Simulation summary

Task: estimate the DFT-r2SCAN result for Ba3LaS4 (P2/c).
Answer: energy of formation -2.42 eV per atom

Task: estimate the PET-MAD-S 1.6 (machine-learned potential) result for Au2Ag2Sn (C2/c).
Answer: volume 18.7 Å³ per atom